the reaction Si2H6* → 2 SiH3* on Ir(111) precovered with 2.5 Me-amd per nm², 1.61 nm² cell, Me-amd: N,N'-dimethylacetamidinate
functional: harmonic transition-state theory on r²SCAN+rVV10//rev-vdW-DF2
remark: the same calculation in rev-vdW-DF2 missed its lab check on clean surfaces' barriers; a bond is so stretched that an adsorbate may be little more than its pieces; the path may rise further; only an estimate, as no saddle converged
log10 of the reverse rate constant in s⁻¹ at 300 °C, per site at unit coverages: -27.8